Calculated properties

monoclinic ZrO2 in P21/c, Ge on Zr's site next to Sc on Zr's site, charge 0, spin 1/2, about C1 symmetry, nucleus: Zr with 7 O at 2.08 to 2.22 Å, 3.17 Å from the atom with the most spin by HSE06 (remark: a lower, rearranged state exists; the isotropic part is numerically unsure by about 3 MHz; the isotropic part lacks core polarization) => principal ⁹¹Zr hyperfine value (smallest in size) 5.02 MHz, principal ⁹¹Zr hyperfine value (middle in size) 5.39 MHz, principal ⁹¹Zr hyperfine value (largest in size) 5.94 MHz
bare tetragonal SrTiO3(001), SrO-ended, ordered monolayer of the carboxylic acid C7H6O2 (R-COOH → RCOO* + H*, R = phenyl, H* on a surface anion), 3.3 molecules/nm², 1 per cell by rev-vdW-DF2 (remark: this kind of calculation missed its lab check; such tilts were far too large) => tilt of the tails from the surface normal 48 degrees
Si3Ge (P-4m2) with Zn on 6.25% of the Ge sites (7.5×10²⁰ cm⁻³), ordered alloy, periodic array of neutral dopants, at the undoped r2SCAN lattice, no spin-orbit coupling by TASK on r2SCAN geometries (remark: the same calculation in HSE06 missed its lab check; the band is ill-defined at some k-points) => optical effective mass of the holes 0.372 m_e, unscreened plasma energy 2.37 eV
θ-aluminium oxide in C2/m, No. 12, point defect Mg_Al, charge 0, spin 1/2, on the Al site with 6 O at a mean 1.93 Å, about C1 symmetry, nucleus: O with 3 Al at 1.77 to 1.89 Å, 3.08 Å from the atom with the most spin by DD-PBE0 on HSE06 geometries (remark: HSE06, which gave the structure, may spread the hole too far) => isotropic ¹⁷O hyperfine coupling a -2.58 MHz, axial ¹⁷O hyperfine coupling b (A∥ = a + 2b) -2.75 MHz, quadrupole coupling eQVzz/h of ¹⁷O 2.83 MHz, net spin on the atom (in its Voronoi cell) 0.013 electrons
hafnium zirconate in Pc, No. 7, F_O-N_O complex, polar orthorhombic phase, Hf and Zr in alternate (001) planes, charge +1, spin 1/2, on the O site with 1 Hf and 2 Zr at a mean 2.11 Å and the O site with 2 Hf and 1 Zr at a mean 2.11 Å, about C1 symmetry, nucleus: O with 2 Hf at 2.14 to 2.23 Å and 2 Zr at 2.14 to 2.26 Å, 2.79 Å from the atom with the most spin by HSE06 (remark: this charge is never the stable one) => net p spin on the atom (in its PAW sphere) 0.019 electrons
amorphous MgSiO3, reaction Si-O + HBr → Si-Br + H-O of one molecule with one Si-O bond, at one 1.73 Å bond picked as typical, with the attacked Si bonded to 4 O, and the leaving O to 2 Si and 1 Mg at angles of 120° and 132° to the bond by rev-vdW-DF2 on r2SCAN+rVV10 geometries (remark: the same calculation in r2SCAN+rVV10 missed its lab check on reaction energies; a learned potential made the glass; other bonds change too; the search is unsure in glasses with a metal; the molecule falls apart with no barrier) => reaction energy (from the free gas and the empty glass, negative if favourable) 1.65 eV
gaseous MnCp(CO)2(N2), name: dicarbonyl(cyclopentadienyl)(dinitrogen)manganese by PBE0-D3(BJ)//ωB97X-D3(BJ) (remark: not checked against measurements) => vertical ionization energy 7.41 eV, anion vertical detachment energy (the anion is in loosely held pieces) 1.64 eV
oxygen vacancy near the a-La2O3/a-SiO2 interface, distance from interface 1 into the amorphous La2O3: 2.4 Å by HISS (remark: one site in one model; a lower structure may be missing; the same calculation in HSE06 missed its lab check) => transition level above valence band of amorphous La2O3 (+2/+1) 3.65 eV
F-Si(110) surface with each top Si atom singly terminated, etch step (*Si)SiF3 + F2(g) → *SiF + SiF4(g) (F2 breaking the last Si-Si back bond; once the site has reacted with 2 F2), 1.25 nm² surface cell by r2SCAN+rVV10 (remark: may include the relief of strain in an etched pit) => change in the cell's outward dipole (after the step, with any gaseous product gone, from the surface before the step) -0.02 e Å
O interstitial near the amorphous Al2O3/bixbyite In2O3(001) interface, 2.7 Å into the amorphous Al2O3 from interface 2, bonded to 1 Al + 1 In + 1 O at charge +2, bonded to 2 Al + 2 In at charge -2, Fermi level at the VBM of bixbyite In2O3, against O2 molecules by r2SCAN (remark: one site in one model; the defect moves or rebonds away from this site; not converged with the cell's size; its depth differs with its charge; not checked against measurements) => formation energy (charge -1) 2.39 eV
a-SiO2 with 4.1 OH/nm², reaction O-H* + O-TiI3* → (O)2TiI2* + HI (later ligand exchange; following O-H* + TiI4 → O-TiI3* + HI; the grafted Ti is bonded to one O and one OH of the surface), 1.45 nm² surface cell by transition-state theory on ωB97M-V//r2SCAN+rVV10 with a CCSD(T) cluster correction (remark: r2SCAN+rVV10 missed its lab check on barriers; one patch of a glass that a learned potential made) => log10 of the rate constant of crossing the barrier in s⁻¹ (100 °C) 4.8, log10 of the rate constant of crossing the barrier in s⁻¹ (200 °C) 6.3, log10 of the rate constant of crossing the barrier in s⁻¹ (300 °C) 7.3, log10 of the rate constant of crossing the barrier in s⁻¹ (400 °C) 8.0
pristine (10-10) face of AlN, ordered monolayer of the phosphonic acid C10H6F17O3P (R-PO(OH)2 → RPO3H* + H*, R = 1H,1H,2H,2H-perfluorodecyl, H* on a surface anion), 3.24 molecules/nm², 1 per cell by rev-vdW-DF2 (remark: this kind of calculation missed its lab check; protons moved, so the layer isn't quite the equation's product) => monolayer thickness (from the uncoated surface's top atom to the molecules', not counting H) 14.1 Å
amorphous 10:1:1 indium-gallium-zinc oxide, O atom (of a hydroxyl; neighbours In at 2.14 Å (which has 6 O), In at 2.20 Å (5 O), In at 2.39 Å (6 O); H at 0.974 Å; 0.97 Å from the defect) at an O vacancy holding two H (charge +2; as one H on metal and a hydroxyl; the missing O was bonded to 2 In and 1 Ga; nearest metals Ga at 1.8 Å, In at 2.0 Å, In at 2.3 Å, In at 3.2 Å and In at 3.5 Å) by LAK ΔSCF on r2SCAN geometries (remark: a learned potential made the glass; without the cell's charged background, about 0.2 eV higher per unit of positive charge) => core-level O 1s binding-energy shift (relative to its element's mean in the defect-free film) 1.93 eV
reaction Hf(N(CH3)2)4* + H* → Hf(N(CH3)2)3* + HN(CH3)2* on Si-terminated HfSi(210) (axes b < c < a) by harmonic transition-state theory on RPBE//rev-vdW-DF2 (remark: the saddle is only one stage's, and another may be higher; DFT didn't follow the whole path) => log10 of the forward rate constant in s⁻¹ (200 °C, per site at unit coverages) 2.8, log10 of the forward rate constant in s⁻¹ (300 °C, per site at unit coverages) 4.6, log10 of the forward rate constant in s⁻¹ (400 °C, per site at unit coverages) 5.9, log10 of the backward rate constant in s⁻¹ (300 °C, per site at unit coverages) -9.1
Ru(10-10) with 4.4×10¹⁴ F/cm² on its terrace, etch step *RuF2 + *F → RuF3(g) (the Ru is an adatom, and takes F from the terrace), 0.92 nm² surface cell by r2SCAN+rVV10 (remark: r2SCAN+rVV10's magnetism here may be an artefact; the open-shell product is less sure) => zero-point correction to the reaction energy (to the separated products) -0.03 eV
fluorinated bixbyite In2O3(111), with 10.1 F per nm², recoil ejection of InF from the surface, collective outward-normal kick to InF including bridging ligands, 2 In-O, 3 In-F and 1 F-In surface bonds, In 1.32 Å below the highest atom, 1.78 nm² cell, 0 K by RPBE on r2SCAN geometries (remark: not checked against measurements) => frozen-atom removal energy (to take neutral InF far away with every atom frozen) 7.24 eV
tantalum mononitride in P-6m2, No. 187, K diffusing by the vacancy mechanism, Ta-site substitutional–vacancy pair, vacancy also on the Ta site by r2SCAN (remark: a structure wasn't relaxed in its final electronic state) => Bader charge of K (in the lowest state) 0.60 e, magnetic moment of K (in the lowest state) 0 μB, relaxation volume (in the lowest state) 2.2 Å³, shortest K-N distance (in the lowest state) 2.32 Å, shortest K-Ta distance (in the lowest state) 2.81 Å
Si-Si bond cleavage in SiF3-SiH(SiH3)2 (a cluster model of silicon) by OH⁻ in aqueous solution, associative pathway, 3 additional explicit waters, etchant concentration 1 mol/L by ωB97M-V/C-PCM//B3LYP-D4 (remark: this method missed its lab check; no saddle was found, so a constrained structure stands in for it) => Gibbs energy of the first transition state relative to the separated reactants (Si-O forms and H transfer, 25 °C) 35.6 kJ/mol
reaction of Ru(OH)F4 with H2O to form Ru(OH)2F3 and HF in the gas phase by ωB97X-D3(BJ) (remark: spin-contaminated) => activation entropy at 298 K and 1 bar (from separated reactants, doublet path) -171.3 J/(mol K), zero-point contribution to the activation enthalpy (from separated reactants, doublet path) 4.0 kJ/mol
calcium and niobium co-doped o-HfO2 (Pbcn), dopant contents 3.12% Ca and 6.25% Nb of cation sites, stress-free, Hf29Nb2CaO64 SQS supercell, one configuration by r2SCAN+rVV10 => volume per cation site 36.48 Å³
cyclo[CH2CH2CH2CH2CH2] adsorbed on Al/Ru-terminated RuAl(110) by detailed balance with unit sticking on optB88-vdW//rev-vdW-DF2 (remark: the same calculation in rev-vdW-DF2 missed its lab check on binding energies) => log10 of the desorption rate constant in s⁻¹ (200 °C) 8.2, log10 of the desorption rate constant in s⁻¹ (300 °C) 9.7, log10 of the desorption rate constant in s⁻¹ (400 °C) 10.6
amorphous Ga2O3, one Ar atom by transition-state theory on rev-vdW-DF2 on r2SCAN+rVV10 geometries (remark: not checked against measurements; a learned potential made the glass; uncertain by an order of magnitude or more; a real film may be far more permeable; in some cells a lower path may be missing, or the top is approximate, as no saddle converged, or one of the path's saddles is unconfirmed, so the barrier may be too low, or what the saddle joins is unconfirmed) => log10 of the permeability in mol/(m s Pa) (dilute gas, 25 °C, median over 5 cells) -85.1, log10 of the permeability in mol/(m s Pa) (dilute gas, 200 °C, median over 5 cells) -58.9, log10 of the permeability in mol/(m s Pa) (dilute gas, 400 °C, median over 5 cells) -45.7
CH3NC(CH2)NCH3* → CH3NC(CH2)NCH2* + H* step on the (101) face of Al/Cu-terminated θ-CuAl2 by RPBE//rev-vdW-DF2 => activation barrier from the adsorbed reactant 1.12 eV
Mo(C6H6)2/SiH3CH3 thermal ALD process for MoSi2 on Si-terminated hexagonal MoSi2(10-11), doses: 10 Pa for 2 s then 100 Pa for 10 s, with 5 s purges by a mean-field microkinetic model on r2SCAN+rVV10//rev-vdW-DF2 (worse than guessing on published processes) (remark: this model missed its lab check; the model has no sink for the precursor's carbon, so any that stays limits growth; no growth of MoSi2, with solid C favoured; that may be false, as this functional puts deposition too far uphill; the lack of growth may be false, as a ligand can't leave in the model) => net Mo growth per cycle (300 °C) 0.00 atoms/nm², net Si growth per cycle (300 °C) 0.0055 atoms/nm²